{"compound": "Fe substituting for Ga near the SiO2/GaN interfaces on both polar faces", "system": "at a depth of 3.2 Å in GaN, measured from interface 1 between its Ga face (0001) and SiO2", "method": "DFT (r2SCAN)", "remark": "one site in one model", "ε(0/-1) − E_VBM, GaN [eV]": 2.14}
{"compound": "Se_N substitutional at a three-Ga-backed N dangling-bond site near a Si3N4/polar-face GaN interface", "system": "at a depth of 1.0 Å in GaN, measured from interface 2 between its N face (000-1) and Si3N4", "method": "HISS", "remark": "one site in one model; the same calculation in HSE06 missed its lab check", "ε(+2/+1) − E_VBM, GaN [eV]": 1.04, "ε(+1/0) − E_VBM, GaN [eV]": 1.35}